{"compound": "niobium in place of an palladium atom in amorphous Pd₈₀Si₂₀", "system": "averaged over sites", "method": "RPBE on r2SCAN geometries", "remark": "the same calculation in r2SCAN missed its lab check; a learned potential made the glass; other atoms move most in some hops; some hops differ from the host atom's; some hops end in hardly any well; sites were chosen for an easy hop of the host's atom", "activation energy offset from palladium self-diffusion by vacancy hopping (migration energy difference minus vacancy binding energy) [eV]": 0.17}